Calculated properties

tetragonal Zr2MoB2 (space group P4/mbm, tetragonal) / r²SCAN / resistivity × MFP, worst axis 16.0 ×10⁻¹⁶ Ω m²
trigonal BaLaIrO6 (space group P312, trigonal) / r²SCAN / resistivity × MFP, worst axis 110 ×10⁻¹⁶ Ω m² / spin polarization of the current 100 %
La2MgNi16 (space group R3m) / r²SCAN / resistivity × MFP, worst axis 20.0 ×10⁻¹⁶ Ω m² / spin polarization of the current 63 %
trigonal Ca3Pt2 (space group P-3m1, trigonal) / r²SCAN / resistivity × MFP, worst axis 28.6 ×10⁻¹⁶ Ω m²
tetragonal LiSr2Pt4Ge3 (space group P-4m2, tetragonal) / r²SCAN / resistivity × MFP, worst axis 27.4 ×10⁻¹⁶ Ω m²
monoclinic Ta2PtTe7 (space group C2/m, monoclinic) / r2SCAN+rVV10 / resistivity × MFP, worst axis 354 ×10⁻¹⁶ Ω m²
Ni5P (space group C2/m) / r²SCAN / resistivity × MFP, worst axis 13.7 ×10⁻¹⁶ Ω m² / spin polarization of the current 25 %
orthorhombic Mg5Cu6Zn (space group Immm, orthorhombic) / r²SCAN / resistivity × MFP, worst axis 12.4 ×10⁻¹⁶ Ω m²
La2Au2Sn (space group P4/mbm) / r²SCAN / resistivity × MFP, worst axis 25.8 ×10⁻¹⁶ Ω m²
Co3C (space group Pnma) / r²SCAN / resistivity × MFP, worst axis 14.1 ×10⁻¹⁶ Ω m² / spin polarization of the current 54 %
tetragonal HfNb2Au (space group P4mm, tetragonal) / r²SCAN / resistivity × MFP, worst axis 12.1 ×10⁻¹⁶ Ω m²
rhombohedral Ag4Ge2Te5 (space group R-3m, rhombohedral) / r2SCAN+rVV10 / resistivity × MFP, worst axis 87.9 ×10⁻¹⁶ Ω m²
orthorhombic LaFe4Al (space group Cmmm, orthorhombic) / r²SCAN / resistivity × MFP, worst axis 84.9 ×10⁻¹⁶ Ω m²
Sc2Pt4AlSn (space group Amm2) / r²SCAN / resistivity × MFP, worst axis 41.0 ×10⁻¹⁶ Ω m²
monoclinic CaMg3Au (space group P2_1/m, monoclinic) / r²SCAN / resistivity × MFP, worst axis 18.8 ×10⁻¹⁶ Ω m²
orthorhombic IrPdB (space group Fdd2, orthorhombic) / r²SCAN / resistivity × MFP, worst axis 25.5 ×10⁻¹⁶ Ω m²